Computed values

Q: What does HSE give for interstitial Au in α-Al2O3 (space group R-3c) (net spin 0 μB at charge +1 and 1 μB at charge 0, in a metastable form at charge 0) (remark: one charge is never the lowest (negative U); it has rearranged away from the named sites; from an extrapolated curve; such values missed their lab check)?
A: The reorganisation energy λ for q = 0, starting at the q = +1 equilibrium geometry is 1.48 eV and the dimensionless Huang–Rhys coupling constant S for the defect relaxing in charge state 0 from its charge +1 geometry is 43.

Task: estimate the HSE06 ΔSCF on r2SCAN+rVV10 geometries result for a Hf atom (bonded to O and 11 C, and to O of the surface) of intact adsorbed Hf(MeCp)2Me(OMe) on dried a-SiO2 slab with a free OH coverage of 1.4 nm⁻² and strained Si exposed at the surface (coverage 0.69 per nm²) (remark: not checked against measurements; one small patch, and a learned potential made the glass; the surface is metastable, as it has a lower form; less sure for a transition metal in a compound).
Answer: core-level Hf 4f7/2 binding-energy shift (relative to Hf bonded to O and 11 C in gaseous Hf(MeCp)2Me(OMe)) 0.50 eV